DFT results

DFT (PBE) predicts that Ti5Se4 in I4/m (+1.5% biaxial strain in the (001) plane, other dimensions held) has a density of states within about 0.2 eV of the Fermi level of 0.801 states/eV per atom, an energy relative to the unstrained cell of 5.114 meV/atom and a mean in-plane stress, positive in tension of 2.772 GPa. DFT (PBE) gives Hf4ZrC2N3 in Imm2 (+0.5% isotropic strain within the (001) plane) a density of states within about 0.2 eV of the Fermi level of 0.269 states/eV per atom, an energy relative to the unstrained cell of 0.939 meV/atom and a mean in-plane stress, positive in tension of 2.723 GPa. DFT (PBEsol) predicts that Mg2Co3Fe3C2 in P-4m2 has a density of states within about 0.2 eV of the Fermi level of 0.791 states/eV per atom, a spin polarisation near the Fermi level of -70.72 % and a largest spin moment on one atom of 1.458 μB. MS2 gives NiAs-type TiAs in P63/mmc (+1.6% biaxial strain in the (0001) plane, other dimensions held) a density of states within about 0.2 eV of the Fermi level of 0.764 states/eV per atom, a mean Fermi velocity of 3.126 10⁵ m/s, an energy relative to the unstrained cell of 6.842 meV/atom and a mean in-plane stress, positive in tension of 3.782 GPa. DFT-LDA predicts that GaTa in Cmmm (+1.5% uniaxial deformation along [010]) has a density of states within about 0.2 eV of the Fermi level of 0.399 states/eV per atom, a mean Fermi velocity of 5.707 10⁵ m/s, an energy relative to the unstrained cell of 1.796 meV/atom and a uniaxial stress, positive in tension of 2.541 GPa. DFT (PBEsol) gives TiMnGa2 in Cmmm (+2.25% biaxial strain in the (001) plane) a density of states within about 0.2 eV of the Fermi level of 0.704 states/eV per atom, a spin polarisation near the Fermi level of 8.23 %, a largest spin moment on one atom of 2.636 μB and a mean in-plane stress, positive in tension of 3.659 GPa. DFT (PBEsol) gives HfNb2CN2 in P3m1 ((11-20)-plane biaxial strain: +2%, cell clamped out of plane) a density of states within about 0.2 eV of the Fermi level of 0.436 states/eV per atom, an energy relative to the unstrained cell of 18.52 meV/atom and a mean in-plane stress, positive in tension of 13.03 GPa. SCAN gives LiPt2Sn in P6_3/mmc (+1.5% isotropic strain within the (0001) plane) (remark: doubtful) a density of states within about 0.2 eV of the Fermi level of 0.378 states/eV per atom.